DFT results

hexagonal VWSe$_2$S$_2$ (P$\bar{6}$m2) | r2SCAN+rVV10 | calculated lowest direct bandgap 0.84 eV | calculated band gap with SOC 0.09 eV
triclinic Ru$_4$Rh$_7$Pt (P$\bar{1}$) | DFT (r2SCAN) | mean Ru Bader volume 13.4 Å^3 | mean Rh Bader volume 13.7 Å^3 | mean Pt Bader volume 15.8 Å^3
orthorhombic AgPtRhO$_4$ (Imma) | r2SCAN+SOC | spin splitting of the valence band 0.00 meV | valence-band spin-splitting constant 0.00 eV Å | spin-orbit-induced spin splitting in the conduction band 0.00 meV | spin-splitting parameter α of the conduction band 0.00 eV Å
orthorhombic NiCuAl (Cmcm) | DFT (r2SCAN) (remark: metallic, and in good metals electrons carry most of the heat) | Pugh's ductility index (B/G) 2.62 | longitudinal elastic wave velocity (v$_l$) 6.02 km/s | transverse wave speed c$_T$ 3.03 km/s | average acoustic velocity 3.40 km/s | Debye temperature θ$_D$ 446 K | amorphous limit of the lattice thermal conductivity 1.3 W/(m K)
rhombohedral Ag$_3$In$_3$SnS$_8$ (R$\bar{3}$m), Mössbauer hyperfine parameters of 119Sn | DFT (r2SCAN) | chemical isomer shift of tin relative to SnO$_2$ or CaSnO$_3$ 1.13 mm/s | nuclear quadrupole splitting of Sn 0.01 mm/s | principal EFG component V$_{zz}$ at the Sn site -0.164 ×10²¹ V/m² | Sn quadrupolar asymmetry parameter η$_Q$ 0.00
rhombohedral Hf$_3$NbFe$_8$ (R3m) | DFT (r2SCAN) | volume per atom 14.3 Å^3/atom
MgAuIn (F-43m) | DFT (r2SCAN) | DOS at E$_F$ 0.38 per eV per atom
hexagonal ScMgIn (P6$_3$/mmc) | DFT (r2SCAN) | mean Sc Bader volume 14.8 Å^3 | mean Mg Bader volume 7.5 Å^3 | mean In Bader volume 44.4 Å^3
monoclinic Mg$_5$Zn$_4$ (C2/m) | DFT (r2SCAN) | mean Mg Bader volume 7.9 Å^3 | mean Zn Bader volume 33.1 Å^3
monoclinic La$_4$Bi$_2$PSe (P2/m) | r2SCAN+rVV10 | lightness (L*) 65 | CIELAB red-green coordinate a* -3 | color parameter b* -3 | metric chroma C*$_{ab}$ 4
hexagonal CaPd$_3$Al$_2$ (P6/mmm) | DFT (r2SCAN) | optical dielectric constant (real part, 633 nm) -15 | dielectric loss factor ε″ at 633 nm wavelength 12
DyPaS4 (P2/m) | r2SCAN+rVV10 | average electron effective mass 4.40 m₀